DFT results

## gas-phase abstraction pathway from TiI4 + GeH3 to TiI3 + GeH3I
ωB97X-D3(BJ) results
Hirshfeld charge q(Ti) in the first product: 0.28 e
r(Ge–I) for the bond formed in the second product: 2.49 angstrom
Mayer bond order of the second product's new germanium–iodine bond: 1.04
Hirshfeld partial charge q(Ge) in the second product: 0.27 e